First-principles data

* In₂SeS, ultrathin sheet: LDA mean electron effective mass 0.20 m_e
* orthorhombic Ti₂GeO₆ (C222): mBJ (remark: doubtful) mean electron effective mass 2.06 m_e
* Cd4Se3Te (Cm): SCAN mean electron effective mass 0.08 m_e
* rhombohedral Na₃SbSeS₃ (R3m), -1.5% equibiaxial strain in (0001): r2SCAN mean electron effective mass 0.87 m_e
* rhombohedral InGa₂AlO₆ (R3): PBE+D3(BJ) mean electron effective mass 0.24 m_e
* PbCd3Se4 (Cm), +2.4% biaxial strain in the (100) plane: LDA (remark: doubtful: the k-points may have missed a band edge, or a crossing of bands) mean electron effective mass 0.26 m_e
* AgNaF2 (R-3m): PBEsol mean electron effective mass 0.53 m_e
* hexagonal AlB₅N₆ (P-62m), pressurized to 1 GPa: GFN1-xTB (tight binding) mean electron effective mass 1.16 m_e
* monoclinic TaNbO₅ (P2₁/m), +1.2% strain applied along the [010] axis: PBE (remark: doubtful) mean electron effective mass 0.42 m_e
* tetragonal SrPbZrHfO₆ (I-4): PBE (remark: doubtful) mean electron effective mass 0.49 m_e
* HfZrSn2S8 (P3m1), +1.6% biaxial strain in the (0001) plane, other dimensions held: PBE+D3(BJ) mean electron effective mass 0.66 m_e
* orthorhombic W₂S₃Te (Pmc2₁), under uniaxial strain of -3.6% in the [100] direction, other dimensions fixed: r2SCAN+rVV10 (remark: doubtful) mean electron effective mass 0.45 m_e
* monoclinic HfZrSn₂O₈ (Pm), fixed HfZrTi₂O₈ cell: PBEsol mean electron effective mass 0.62 m_e
* GaAl2P3 (P3m1): LDA mean electron effective mass 0.33 m_e
* monoclinic Y₂AlBN₄ (Cm), pressurized to 7.5 GPa: r2SCAN mean electron effective mass 0.43 m_e
* tetragonal BaTiO₃, +1% strain applied along the [001] axis: WC (remark: doubtful) mean electron effective mass 0.64 m_e; vs measured: BaTiO3 (P4mm): electron mass 6.5 m_e (n-type)
* monoclinic Cd₂MnTe₃ (Cm): PBEsol mean electron effective mass 0.14 m_e
* MgZnW2O8 (P2), +2% biaxial strain in the (001) plane: r2SCAN mean electron effective mass 1.60 m_e
* rhombohedral Li₁₆Nb₂N₈O (R-3): PW91 mean electron effective mass 1.05 m_e
* B2NP (P-6m2), at 3 GPa: rSCAN mean electron effective mass 0.12 m_e
* jadeite (NaAlSi₂O₆) (C2/c), +1.5% equibiaxial strain in (001): mBJ mean electron effective mass 0.49 m_e
* monoclinic In₂GaAl₂N₅ (Cm): LDA mean electron effective mass 0.18 m_e
* orthorhombic CaCdZn₂O₄ (Amm2), +3% equibiaxial strain in (010): r2SCAN mean electron effective mass 0.23 m_e
* orthorhombic Pb₂ZrSnO₆ (Pmm2), ε_biax = +1% in the (001) plane, all other strains zero: optB88-vdW mean electron effective mass 0.47 m_e
* HfZrSnO6 (P3m1), at 15 GPa: r2SCAN+rVV10 mean electron effective mass 0.80 m_e
* trigonal TiSiC₂ (P3m1): PBEsol (remark: doubtful) mean electron effective mass 0.77 m_e
* Y3Sc4N7 (R-3m), R-3m order with 43% unlike pairs: r2SCAN mean electron effective mass 0.22 m_e
* rhombohedral ScInGa₂O₆ (R3): PBE mean electron effective mass 0.30 m_e
* Pb2ZnBr6 (I4/mmm): LDA mean electron effective mass 0.26 m_e
* orthorhombic Sc₂AlN₃ (Immm): optB88-vdW mean electron effective mass 0.33 m_e
* 15R-SiC (R3m), +1.5% biaxial strain in the (0001) plane: GFN1-xTB (tight binding) mean electron effective mass 0.56 m_e; vs measured: unstrained SiC (15R, R3m): electron mass 1 m_e
* rhombohedral GaAlO₃ (R3m), +1% equibiaxial strain in (0001): PBE+D4 mean electron effective mass 0.31 m_e